Simulation summary

1. HfO₂, tetragonal, S.G. P42/nmc, C on 1.56% of anion sites, compensating O vacancies on 1.56% of O sites, Hf₃₂CO₆₂ supercell, zero stress: PBEsol (remark: the same calculation in r2SCAN+rVV10 missed its lab check; the tetragonal cell is distorted, and is tetragonal only on average) energy relative to the polar orthorhombic Pca2_1 phase 35.9 meV per formula unit
2. t-phase HfO₂ (P42/nmc) with 12.5% Eu (cation-site basis) and 3.12% compensating O vacancies (O-site basis), unstressed, disorder represented by a single Hf₂₈Eu₄O₆₂ quasirandom cell: HSE06 on r2SCAN+rVV10 geometries (remark: the same calculation in r2SCAN+rVV10 missed its lab check; the tetragonal cell is distorted, and is tetragonal only on average) energy relative to the polar orthorhombic Pca2_1 phase -16.0 meV per formula unit
3. Eu-doped monoclinic HfO₂ (P21/c) with Eu on 6.25% of cation sites and charge-compensating vacancies on 1.56% of O sites, unstressed, disorder represented by a single Hf₃₀Eu₂O₆₃ quasirandom cell: LDA (remark: not checked against measurements) energy relative to the polar orthorhombic Pca2_1 phase -32.9 meV per formula unit
4. antipolar orthorhombic ZrO₂ (Pbca) with 3.12% C substitution on the anion sublattice and 3.12% compensating vacancies on the O sublattice, Zr₃₂C₂O₆₀ supercell, zero stress: LDA (remark: not checked against measurements) energy relative to the polar orthorhombic Pca2_1 phase -5.3 meV per formula unit
5. tetragonal (P42/nmc) ZrO₂ co-doped with 6.25 at.% Zn and 6.25 at.% Mo (cation basis), unstressed, disorder represented by a single Zr₂₈Zn₂Mo₂O₆₄ quasirandom cell: r2SCAN+rVV10 (remark: this method missed its lab check; the tetragonal cell is distorted, and is tetragonal only on average) energy relative to the polar orthorhombic Pca2_1 phase -4.4 meV per formula unit
6. antipolar orthorhombic (Pbca) ZrO2 with S on 6.25% of the anion sites, Zr₃₂O₆₀S₄ supercell, zero stress: LDA (remark: not checked against measurements) energy relative to the polar orthorhombic Pca2_1 phase -27.2 meV per formula unit
7. tetragonal (P42/nmc) Hf0.5Zr0.5O2 with La on 6.25% of the cation sites and P on 6.25% of the cation sites, stress-free, one quasi-random Hf14Zr14La2P2O64 cell: r2SCAN (remark: the same calculation in r2SCAN+rVV10 missed its lab check; the polar phase is strongly distorted; a more distorted form of the stress-free polar phase is lower; the tetragonal cell is distorted, and is tetragonal only on average) energy relative to the polar orthorhombic Pca2_1 phase -123.8 meV per formula unit
8. Sc,Mo co-doped antipolar orthorhombic Pbca Hf₀.₅Zr₀.₅O₂ with 12.5% Sc and 6.25% Mo on the cation sites, unstressed, disorder represented by a single Hf₁₃Zr₁₃Sc₄Mo₂O₆₄ quasirandom cell: HSE06 on r2SCAN+rVV10 geometries (remark: not checked against measurements) energy relative to the polar orthorhombic Pca2_1 phase 4.8 meV per formula unit
9. antipolar orthorhombic (Pbca) HfO2 with Se on 3.12% of the anion sites, stress-free, Hf32O62Se2 cell: HSE06 on r2SCAN+rVV10 geometries (remark: not checked against measurements) energy relative to the polar orthorhombic Pca2_1 phase -19.6 meV per formula unit
10. La,W co-doped antipolar orthorhombic Pbca ZrO₂ with 6.25% La and 3.12% W on the cation sites, unstressed, disorder represented by a single Zr₂₉La₂WO₆₄ quasirandom cell: r2SCAN+rVV10 (remark: not checked against measurements) energy relative to the polar orthorhombic Pca2_1 phase -15.0 meV per formula unit
11. tetragonal (P42/nmc) HfO₂ co-doped with 9.38 at.% Sc and 9.38 at.% P (cation basis), unstressed, disorder represented by a single Hf₂₆Sc₃P₃O₆₄ quasirandom cell: LDA (remark: the same calculation in r2SCAN+rVV10 missed its lab check; the tetragonal cell is distorted, and is tetragonal only on average) energy relative to the polar orthorhombic Pca2_1 phase -127.5 meV per formula unit
12. Sr-doped monoclinic Hf₀.₂₅Zr₀.₇₅O₂ (P21/c) with Sr on 6.25% of cation sites and charge-compensating vacancies on 3.12% of O sites, unstressed, disorder represented by a single Zr₂₃Hf₇Sr₂O₆₂ quasirandom cell: PBEsol (remark: not checked against measurements) energy relative to the polar orthorhombic Pca2_1 phase -30.8 meV per formula unit
13. centrosymmetric tetragonal P42/nmc ZrO₂ with S on 1.56% of the anion positions, Zr₃₂O₆₃S supercell, zero stress: LDA (remark: the same calculation in r2SCAN+rVV10 missed its lab check) energy relative to the polar orthorhombic Pca2_1 phase 33.0 meV per formula unit
14. tetragonal (P42/nmc) ZrO₂ co-doped with 3.12 at.% Si and 3.12 at.% Sn (cation basis), unstressed, disorder represented by a single Zr₃₀SiSnO₆₄ quasirandom cell: PBEsol (remark: the same calculation in r2SCAN+rVV10 missed its lab check) energy relative to the polar orthorhombic Pca2_1 phase -12.9 meV per formula unit
15. monoclinic ZrO₂, space group P21/c, with Sc on 6.25% and V on 6.25% of cation sites, unstressed, disorder represented by a single Zr₂₈Sc₂V₂O₆₄ quasirandom cell: r2SCAN (remark: not checked against measurements) energy relative to the polar orthorhombic Pca2_1 phase -40.7 meV per formula unit
16. t-phase Hf₀.₇₅Zr₀.₂₅O₂ (P42/nmc) with 12.5% Y (cation-site basis) and 3.12% compensating O vacancies (O-site basis), unstressed, disorder represented by a single Hf₂₁Zr₇Y₄O₆₂ quasirandom cell: HSE06 on r2SCAN+rVV10 geometries (remark: the same calculation in r2SCAN+rVV10 missed its lab check) energy relative to the polar orthorhombic Pca2_1 phase -2.7 meV per formula unit
17. antipolar orthorhombic (Pbca) HfO2 with La on 12.5% of the cation sites and compensating vacancies on 3.12% of the O sites, with the dopants clustered on neighbouring sites, stress-free, Hf28La4O62 cell: PBEsol (remark: not checked against measurements; the polar phase is strongly distorted) energy relative to the polar orthorhombic Pca2_1 phase -13.3 meV per formula unit
18. Y-V co-doped Pbcn HfO₂ (6.25 cat.% Y, 6.25 cat.% V), unstressed, disorder represented by a single Hf₂₈Y₂V₂O₆₄ quasirandom cell: PBEsol (remark: not checked against measurements) energy relative to the polar orthorhombic Pca2_1 phase 35.1 meV per formula unit
19. P42/nmc-phase Hf₀.₅Zr₀.₅O₂ whose cation sites are 6.25% Sc and whose anion sites are 3.12% Cl, unstressed, disorder represented by a single Hf₁₅Zr₁₅Sc₂O₆₂Cl₂ quasirandom cell: HSE06 on r2SCAN+rVV10 geometries (remark: the same calculation in r2SCAN+rVV10 missed its lab check; the tetragonal cell is distorted, and is tetragonal only on average) energy relative to the polar orthorhombic Pca2_1 phase 35.1 meV per formula unit
20. Al,W co-doped antipolar orthorhombic Pbca Hf₀.₅Zr₀.₅O₂ with 6.25% Al and 3.12% W on the cation sites, unstressed, disorder represented by a single Zr₁₅Hf₁₄Al₂WO₆₄ quasirandom cell: HSE06 on r2SCAN+rVV10 geometries (remark: not checked against measurements) energy relative to the polar orthorhombic Pca2_1 phase 10.6 meV per formula unit
21. P21/c Hf₀.₅Zr₀.₅O₂ with N and F substituting for 3.12% and 3.12% of the anions respectively, unstressed, disorder represented by a single Hf₁₆Zr₁₆O₆₀N₂F₂ quasirandom cell: LDA (remark: not checked against measurements) energy relative to the polar orthorhombic Pca2_1 phase -50.4 meV per formula unit
22. centrosymmetric tetragonal P42/nmc HfO₂ with Se on 1.56% of the anion positions, Hf₃₂O₆₃Se supercell, zero stress: r2SCAN+rVV10 (remark: this method missed its lab check; the tetragonal cell is distorted, and is tetragonal only on average) energy relative to the polar orthorhombic Pca2_1 phase 71.6 meV per formula unit
23. tetragonal (P42/nmc) HfO2 with Y on 6.25% of the cation sites and P on 6.25% of the cation sites, stress-free, one quasi-random Hf28Y2P2O64 cell: r2SCAN (remark: the same calculation in r2SCAN+rVV10 missed its lab check; the tetragonal cell is distorted, and is tetragonal only on average) energy relative to the polar orthorhombic Pca2_1 phase -86.3 meV per formula unit
24. monoclinic ZrO₂, space group P21/c, with Y on 12.5% and W on 6.25% of cation sites, unstressed, disorder represented by a single Zr₂₆Y₄W₂O₆₄ quasirandom cell: LDA (remark: not checked against measurements) energy relative to the polar orthorhombic Pca2_1 phase -36.1 meV per formula unit
25. tetragonal (P42/nmc) Hf0.5Zr0.5O2 with Al on 6.25% of the cation sites and Cl on 3.12% of the anion sites, stress-free, one quasi-random Hf15Zr15Al2O62Cl2 cell: HSE06 on r2SCAN+rVV10 geometries (remark: the same calculation in r2SCAN+rVV10 missed its lab check) energy relative to the polar orthorhombic Pca2_1 phase 27.6 meV per formula unit
26. tetragonal (P42/nmc) ZrO₂ co-doped with 3.12 at.% Sc and 3.12 at.% V (cation basis), unstressed, disorder represented by a single Zr₃₀ScVO₆₄ quasirandom cell: HSE06 on r2SCAN+rVV10 geometries (remark: the same calculation in r2SCAN+rVV10 missed its lab check) energy relative to the polar orthorhombic Pca2_1 phase 5.2 meV per formula unit
27. Sc,V co-doped antipolar orthorhombic Pbca HfO₂ with 6.25% Sc and 6.25% V on the cation sites, unstressed, disorder represented by a single Hf₂₈Sc₂V₂O₆₄ quasirandom cell: HSE06 on r2SCAN+rVV10 geometries (remark: not checked against measurements) energy relative to the polar orthorhombic Pca2_1 phase 9.4 meV per formula unit
28. Ba,W co-doped antipolar orthorhombic Pbca Hf₀.₅Zr₀.₅O₂ with 6.25% Ba and 6.25% W on the cation sites, unstressed, disorder represented by a single Hf₁₄Zr₁₄Ba₂W₂O₆₄ quasirandom cell: PBEsol (remark: not checked against measurements) energy relative to the polar orthorhombic Pca2_1 phase -8.9 meV per formula unit
29. antipolar Pbca phase of Hf₀.₅Zr₀.₅O₂ with 6.25% of the cations replaced by La, another 6.25% by Gd and 3.12% of the O atoms removed for charge compensation, unstressed, disorder represented by a single Hf₁₄Zr₁₄La₂Gd₂O₆₂ quasirandom cell: HSE06 on r2SCAN+rVV10 geometries (remark: not checked against measurements) energy relative to the polar orthorhombic Pca2_1 phase 2.7 meV per formula unit
30. cation-anion co-doped m-Hf₀.₅Zr₀.₅O₂ (P21/c), Gd on 12.5% of cation sites, F on 6.25% of anion sites, unstressed, disorder represented by a single Hf₁₄Zr₁₄Gd₄O₆₀F₄ quasirandom cell: PBEsol (remark: not checked against measurements) energy relative to the polar orthorhombic Pca2_1 phase -45.0 meV per formula unit
31. antipolar Pbca phase of Hf₀.₅Zr₀.₅O₂ with 6.25% of the cations replaced by Al, another 6.25% by Gd and 3.12% of the O atoms removed for charge compensation, unstressed, disorder represented by a single Hf₁₄Zr₁₄Al₂Gd₂O₆₂ quasirandom cell: r2SCAN (remark: not checked against measurements) energy relative to the polar orthorhombic Pca2_1 phase -14.3 meV per formula unit
32. monoclinic (P21/c) Hf0.25Zr0.75O2 with Ti on 3.12% of the cation sites, stress-free, one quasi-random Zr24Hf7TiO64 cell: PBEsol (remark: not checked against measurements) energy relative to the polar orthorhombic Pca2_1 phase -55.6 meV per formula unit